{"compound": "silicon", "space_group": "Fd-3m", "system": "Sn dopant on the Si lattice site at the positive (interstitial) Frank partial, Burgers vector 1/3⟨111⟩, line along ⟨110⟩, fault plane (111), core structure: 5/7 ring, with every atom fourfold, one defect per 15.4 Å of line", "method": "dielectric-dependent r2SCAN hybrid on r2SCAN geometries", "remark": "the same calculation in r2SCAN missed its lab check", "binding energy to the dislocation (positive if they attract, charge 0) [eV]": 0.69}